dissociation of adsorbed Zn(C₂H₅)(acac) into adsorbed Zn(C₂H₅) and adsorbed acetylacetonate on the (0001) surface of Ru, acac: acetylacetonate; optB88-vdW//rev-vdW-DF2 (remark: the same calculation in rev-vdW-DF2 missed its lab check); transition-state energy relative to the adsorbed reactant 0.09 eV; transition-state energy relative to the gas-phase reactant -2.38 eV
the reaction IrH(PF3)2* → Ir(PF3)2* + H* on Ir(111); RPBE//rev-vdW-DF2; transition-state energy relative to the adsorbed reactant 0.21 eV
surface reaction AlCl₂_ads → AlCl_ads + Cl_ads on single-crystal Mo(321); optB88-vdW//rev-vdW-DF2 (remark: the same calculation in rev-vdW-DF2 missed its lab check); transition-state energy relative to the adsorbed reactant 0.13 eV
the reaction Al(CH3)F2* → Al(CH3)F* + F* on Rh(111); optB88-vdW//rev-vdW-DF2 (remark: the same calculation in rev-vdW-DF2 missed its lab check; the saddle has no imaginary mode on a rigid slab); transition-state energy relative to the adsorbed reactant 1.18 eV; transition-state energy relative to the gas-phase reactant -0.07 eV